Simulation summary

Calculations on Ni3Zn2PtCu9 in Cm with DFT (PBEsol) yield an average of the 12 shortest interatomic distances from the Zn site of 2.572 Å.